First-principles data

r²SCAN ΔSCF on r²SCAN+rVV10 geometries run on clean c-TaN(100) with a distorted structure, surface Ta atom (bonded to 5 N, and to Cl of the adsorbate; 0.6 Å below the adsorbate-free surface's top heavy atom; one of 3 alike) beside intact adsorbed SiCl4, surface concentration Γ = 0.65 nm⁻² (remark: its lab check passed, but had no case like this; the thin slab distorts; the surface is metastable, as it has a lower form; partly dissociated, with a bond stretched by over 18%; the slab is probably too thin, so it may be 0.4 eV off; at best metastable, as a reacted form is lower) finished: Ta 4f7/2 chemical shift referenced to the substrate's own Ta 4f7/2 line = -0.12 eV, initial-state contribution to the Ta 4f7/2 core-level shift relative to the substrate peak = -0.23 eV, ΔBE_final(Ta 4f7/2) vs. substrate peak = 0.11 eV